Simulation summary

Q: What does PBEsol give for ZrSiO4 [F-43m] (on the lattice of TiSiO4)?
A: The mean nearest-neighbor separation is 1.614 Å and the average of the 4 shortest interatomic distances from the Zr site is 1.860 Å.

Q: What does PBEsol give for Cd2ZnS3 [C2] ((001)-plane biaxial strain: +1%)?
A: The mh* (harmonic average over directions) is 0.300 m_0, the elastic strain energy is 1.020 meV/atom and the ⟨σ∥⟩ (tension positive) is 0.807 GPa.

Task: estimate the BLYP result for AlGaAsP [Pmm2] ((010)-plane biaxial strain: +2.4%) (remark: doubtful).
Answer: electron band mass 0.13 m_0

Q: What does r2SCAN give for WMoN2 [P6_3/mmc] ((0001)-plane biaxial strain: +3%)?
A: The near-Fermi-level density of states (DOS, window half-width ≈ 0.2 eV) is 0.365 states/eV per atom and the ⟨σ∥⟩ (tension positive) is 20.03 GPa.